First-principles data

| formula | theory | O K-edge linear dichroism [Mb] | E_CBM − E_peak for the first O K-edge XANES peak (BSE) [eV] |
|---|---|---|---|
| CaFe2O4-type BaDy2O4 | BSE on r2SCAN | 0.92 | -0.7 |